| Formula | Space group | Case | Method | Remark | Result |
|---|---|---|---|---|---|
| IrSi | Pnma | interstitial vanadium | RPBE on r2SCAN geometries | not checked against measurements | E_sol(V) vs. bulk V 1.47 eV |
| TaB2 | P6/mmm | interstitial C, most stable site, C next to 2 B, host B displaced off the lattice sites, C taken from diamond | r2SCAN | not checked against measurements; the real crystal is probably full of vacancies, unlike this ideal one | solution energy E_sol excluding zero-point energy 5.63 eV |
| Pd2Si | P-62m | Cu incorporated on the Pd sublattice (CuPd), the lowest of the inequivalent sites | optB86b-vdW on r2SCAN geometries | not checked against measurements | solution energy of Cu relative to bulk Cu and bulk Pd 0.87 eV |
| MoN | Pnma | Cr incorporated on the Mo sublattice (CrMo), rich limits set by the pure elements or spontaneous vacancies, ignoring other compounds | PBEsol on r2SCAN geometries | not checked against measurements; the perfect host can distort, which makes this less sure | defect formation energy of dissolved Cr, Mo-rich chemical potentials, bulk Cr reference 0.15 eV; defect formation energy of dissolved Cr, N-rich chemical potentials, bulk Cr reference -0.92 eV |
| VN | P-6m2 | In incorporated on the N sublattice (In_N), rich limits set by the pure elements or spontaneous vacancies, ignoring other compounds | PBEsol on r2SCAN geometries | not checked against measurements; a structure wasn't relaxed in its final electronic state | defect formation energy of dissolved In, V-rich chemical potentials, bulk In reference 10.72 eV; defect formation energy of dissolved In, N-rich chemical potentials, bulk In reference 13.47 eV |
| V2N | P-31m | Mn incorporated on the vanadium sublattice (Mn_V), rich limits set by the pure elements or spontaneous vacancies, ignoring other compounds | r2SCAN | not checked against measurements | defect formation energy of dissolved Mn, V-rich chemical potentials, bulk Mn reference 1.22 eV; defect formation energy of dissolved Mn, N-rich chemical potentials, bulk Mn reference -0.42 eV |
| vitreous Zr2Al2O7 | - | one N2 molecule, at one cell's lowest site, centred 1.81 Å from the nearest atom of the undisturbed glass, closest contact N to O 2.40 Å | PBE0-D3(BJ) on r2SCAN+rVV10 geometries | not checked against measurements; a learned potential made the glass; bonds of the glass change; for the intact gas, which may also react with the glass | dissolution energy (referenced to the free gas, negative if favorable) 1.03 eV |
| an extra B atom in amorphous Ru72B28 | - | relaxed from the largest voids, mean over sites | RPBE on r2SCAN geometries | not checked against measurements; a learned potential made the glass | E_sol vs. bulk B -0.67 eV; solution energy at the saddle point of the lowest-barrier hop, relative to bulk B 0.31 eV |
| NbN | P-6m2 | interstitial Au | optB86b-vdW on r2SCAN geometries | not checked against measurements; it pushes an atom of N off its site | E_sol(Au) vs. bulk Au 12.87 eV |
| RhSi | Pnma | Fe incorporated on the Rh sublattice (FeRh), rich limits set by the pure elements or spontaneous vacancies, ignoring other compounds | RPBE on r2SCAN geometries | not checked against measurements | defect formation energy of dissolved Fe, Rh-rich chemical potentials, bulk Fe reference 1.21 eV; defect formation energy of dissolved Fe, Si-rich chemical potentials, bulk Fe reference -0.37 eV |
| Mo3Si | Pm-3n | Ga incorporated on the Si sublattice (GaSi) | PBEsol on r2SCAN geometries | not checked against measurements | solution energy of Ga relative to bulk Ga and bulk Si 0.65 eV |
| single interstitial La atom in a-La2Si2O7 | - | charge +3, Fermi level at mid-gap, mean over cells' lowest sites | PBEsol on r2SCAN geometries | not checked against measurements; a learned potential made the glass | E_sol vs. bulk La -4.50 eV; solution energy relative to an isolated La atom -9.25 eV |
| Ni2Si | Pnma | Sn incorporated on the Si sublattice (SnSi), rich limits set by the pure elements or spontaneous vacancies, ignoring other compounds | PBEsol on r2SCAN geometries | not checked against measurements | defect formation energy of dissolved Sn, Ni-rich chemical potentials, bulk Sn reference 0.03 eV; defect formation energy of dissolved Sn, Si-rich chemical potentials, bulk Sn reference 1.91 eV |
| Ta2AlC | P63/mmc | Ir on Ta's site | optB86b-vdW on r2SCAN geometries | not checked against measurements | solution energy of Ir relative to bulk Ir and bulk Ta 1.95 eV |
| MoP | P-6m2 | Nb on Mo's site, rich limits set by the pure elements or spontaneous vacancies, ignoring other compounds | PBEsol on r2SCAN geometries | not checked against measurements | defect formation energy of dissolved Nb, Mo-rich chemical potentials, bulk Nb reference -0.56 eV; defect formation energy of dissolved Nb, P-rich chemical potentials, bulk Nb reference -2.08 eV |
| Ta4N3 | I4/mmm | interstitial Ag (Ag_i), vacancy-ordered rock-salt structure | optB86b-vdW on r2SCAN geometries | not checked against measurements | E_sol(Ag) vs. bulk Ag 6.43 eV |
| single interstitial Ni atom in a-Hf2Si2O5N2 | - | charge +1, Fermi level at mid-gap, mean over cells' lowest sites | r2SCAN+rVV10 on r2SCAN geometries | not checked against measurements; a learned potential made the glass | E_sol vs. bulk Ni 1.13 eV; solution energy relative to an isolated Ni atom -3.71 eV |
| Ta2C | P-3m1 | Ca incorporated on the Ta sublattice (CaTa) | r2SCAN | not checked against measurements | solution energy of Ca relative to bulk Ca and bulk Ta 3.47 eV |
| amorphous GeSe2 | - | one He atom, at one cell's lowest site, centred 3.54 Å from the nearest atom of the undisturbed glass, closest contact He to Se 3.54 Å | r2SCAN+rVV10 | not checked against measurements; a learned potential made the glass | dissolution energy (referenced to the free gas, negative if favorable) -0.03 eV; change in zero-point energy on dissolution 0.01 eV |
| one Sb interstitial in hydrogenated amorphous silicon carbide, a-SiC:H, at 42% H | - | charge +1, Fermi level at mid-gap, mean over cells' lowest sites | HSE06 on r2SCAN geometries | not checked against measurements; the glass is a bond-switching model; the glass settled further in some cells | solution energy relative to an isolated Sb atom 0.15 eV |
| RuSi | Pm-3m | La incorporated on the Ru sublattice (LaRu) | optB86b-vdW on r2SCAN geometries | not checked against measurements | solution energy of La relative to bulk La and bulk Ru 5.40 eV |
| TiTaN2 | I4_1/amd | Sb incorporated on the N sublattice (SbN), an ordered alloy | optB86b-vdW on r2SCAN geometries | not checked against measurements | solution energy of Sb relative to bulk Sb and N2 10.14 eV |
| ScAl | Pm-3m | Hf incorporated on the Al sublattice (HfAl), rich limits set by the pure elements or spontaneous vacancies, ignoring other compounds | PBEsol on r2SCAN geometries | not checked against measurements | defect formation energy of dissolved Hf, Sc-rich chemical potentials, bulk Hf reference -0.04 eV; defect formation energy of dissolved Hf, Al-rich chemical potentials, bulk Hf reference 0.90 eV |
| single interstitial Ge atom in a-TiB2 | - | relaxed from the largest voids, mean over sites | RPBE on r2SCAN geometries | not checked against measurements; a learned potential made the glass; the glass settled further at some sites; an estimate, as the glass settled further at some sites | E_sol vs. bulk Ge 1.04 eV |